Ba2SeH2 [No. 164], (10-11) surface plane, 10.4 Å thick layer
functional: LDA
calculated Eg^dir: 2.161 eV

K2AgVS4 [No. 70]
functional: HISS
calculated Eg^dir: 2.861 eV

BaNiGe [Pnma], (010) surface, 4.2 Å film
functional: HSE06
calculated Eg^dir: 0.577 eV

CdO, (110) slab, ~11 Å thick
functional: HSE06
calculated Eg^dir: 2.137 eV

Ga2BN3 [No. 44], (100) surface plane, 5.9 Å thick layer
functional: HLE17
calculated Eg^dir: 2.652 eV

MgCd2S3 [No. 71]
functional: HSE06
calculated Eg^dir: 1.710 eV

BaCdO2 [No. 62], (001) surface plane, 17.9 Å thick layer
functional: r2SCAN
calculated Eg^dir: 1.713 eV

GaAl2Sb3 [No. 9], (010) surface plane, 13.0 Å thick layer
functional: HISS+SOC
calculated Eg^dir: 1.703 eV

Cd4HgS3Se2 [No. 160]
functional: HSE12s
calculated Eg^dir: 1.339 eV

BaCaAsF [P4/nmm], (100) surface, 9.4 Å film
functional: r2SCAN
calculated Eg^dir: 1.415 eV

Ga2BAs3 [No. 119], (100) surface plane, 7.5 Å thick layer
functional: MS-PBEl
calculated Eg^dir: 0.829 eV

Hg2Zn3SeTe4 [No. 160], (11-20) surface plane, 6.5 Å thick layer
functional: N12
calculated Eg^dir: 1.225 eV

CdIn4Sb4S [No. 160]
functional: HSE06
calculated Eg^dir: 0.261 eV

BaZnP, (010) film, about 12 Å thick (on the ordered crystal's own axes), with Hg for the outermost Zn
functional: HSEsol
calculated Eg^dir: 0.676 eV

GaBP2 [No. 156], (11-20) surface plane, 8.7 Å thick layer
functional: r2SCAN
calculated Eg^dir: 1.347 eV

Cs2CaClI3 [No. 71], (100) surface plane, 10.7 Å thick layer
functional: HSE06
calculated Eg^dir: 4.838 eV